Mo (space group Im3̄m, #229), cleavage along a (100) plane doped with La at Mo sites, 2.52 La per nm² or 1 per 4 primitive cells of the plane, neutral cell, cut between atomic planes 1.58 Å apart
functional: PBEsol on rescaled r2SCAN geometries
remark: the same calculation in r2SCAN missed its lab check; may be of another magnetic state
change in relaxed work of separation per La atom (bulk-to-surface segregation energy, negative if embrittling): -4.95 eV
relative change in relaxed work of separation with respect to the pure crystal: -28.6 %